First-principles data

rev-vdW-DF2 run on Cu2VSeS3 (Cm) finished: enthalpy of formation = -0.54 eV per atom
DFT-PBEsol run on KBaSb (F-43m) finished: lowest q = 0 optical phonon frequency ν_opt (minus sign if imaginary) = 93.28 cm⁻¹
EAM (force field) run on (100) PtAu3 surface (I4/mmm), 4.1 Å film finished: specific surface energy = 0.56 J/m^2
DFT (r2SCAN) run on RuSe2 (Pa-3), (001) surface, 6.0 Å film finished: mean nearest-neighbour distance = 2.400 Å, z_max − z_min of the slab's atomic positions = 4.361 Å, min. internuclear distance = 2.386 Å
PET-OMAD-S (machine-learned potential) run on In5AlAs6 (P-1), neutral As-on-Al antisite, 48-atom cell, from the pure elements finished: ΔEf = 0.68 eV
hybrid DFT (HSE06) run on Ti4TaAl5 (P4/mmm), (101) surface, 8.3 Å film finished: theoretical band-gap energy = 0.00 eV
HISS run on Nb2MoCu (P4/mmm), neutral antisite Mo on the Nb sublattice (MoNb), 32-atom cell finished: DOS near EF (about ±0.4 eV) = 0.590 states/eV per atom
DFT (LDA) run on NaAlI4 (I-4), Ga substituting for Al, 1 in 8 finished: theoretical maximum bandgap in the neighbourhood of the Fermi energy = 2.918 eV, theoretical HOMO-LUMO gap = 2.918 eV